Calculated properties

- amorphous InGaZnO4 (cooled at 3 K/ps), O atom (bonded to 1 In, 1 Ga and 2 Zn; 3.11 Å from the defect) at interstitial H (charge -1; as a hydroxyl; nearest metals Ga at 2.4 Å, In at 2.6 Å, Ga at 2.7 Å, Ga at 2.9 Å and Zn at 3.1 Å): LAK on r²SCAN geometries (remark: such values missed their lab check; a learned potential made the glass; metals trap two of the electrons, and in HSE06 such forms are almost never as stable as charge +1; the sign means little, as η is near 1) nuclear quadrupole coupling constant C_Q of ¹⁷O -1.94 MHz